Calculated properties

[DFT (PBE)] TaMoSSe3 (P3m1), neutral H interstitial, 24-atom cell, from the pure elements (remark: doubtful: it includes the strain energy of another functional's geometry): formation enthalpy = -0.63 eV
[PET-OMat-S (machine-learned potential)] CeCl6La (P-6), Kr_i^{0}, 24-atom cell, from the pure elements: formation enthalpy = 1.45 eV